DFT results

Crystal, System, Method, Remark, Intrinsic activation barrier (referenced to the adsorbed reactants) [eV], E(TS) − E(separated reactants) [eV], Reverse barrier height [eV]
α-cristobalite SiO2 cut along the (101) plane and hydroxylated to 4.9 Q³ Si–OH groups per nm², "etch step (*O)3SiF + HF(g) → (*O)2SiF2 + *OH (HF breaking the Si-O back bond; biaxially strained by +2%), 1.70 nm² cell", RPBE//r2SCAN+rVV10, r2SCAN+rVV10 missed its lab check on barriers; a higher saddle may lie on the way, 1.54, 1.14, 0.71